DFT results

As$_{4}$La$_{3}$P$_{2}$Y$_{3}$ (C2); r²SCAN; average distance from La to its 6 nearest neighbors: 3.023 Å; average distance from Y to its 6 nearest neighbors: 2.949 Å
LaMoN$_{3}$ (P2$_{1}$/m); HSE06; average distance from La to its 6 nearest neighbors: 2.498 Å
GaLa$_{2}$Se$_{4}$Y$_{3}$ (Cm); PBEsol; average distance from La to its 6 nearest neighbors: 2.972 Å; average distance from Y to its 6 nearest neighbors: 2.912 Å
Lu₂La₂Te₂SeS (P2/m); r²SCAN; average distance from La to its 6 nearest neighbors: 3.027 Å; average distance from Lu to its 6 nearest neighbors: 3.033 Å
As$_{4}$LaLuNa$_{6}$ (C2/m); PBEsol; average distance from La to its 6 nearest neighbors: 3.136 Å; average distance from Lu to its 6 nearest neighbors: 3.064 Å